β-Si3N4, Si-H pair (Si_N–H_i), charge +1, spin 1/2, on the N site with 3 Si at a mean 1.74 Å, about Cs symmetry, nucleus: Si with 4 N at 1.68 to 1.97 Å and 1 Si at 2.36 Å, 2.36 Å from the atom with the most spin
functional: DD-PBE0 on HSE06 geometries
remark: this charge is never the stable one; the isotropic part lacks core polarization
A_iso(²⁹Si): 8.62 MHz
b(²⁹Si) (A∥ = a + 2b): -13.9 MHz